* Th2SeS5 [Pm], sheet, 2 layers: r2SCAN+D3(BJ) (remark: doubtful) CBM effective mass 0.39 mₑ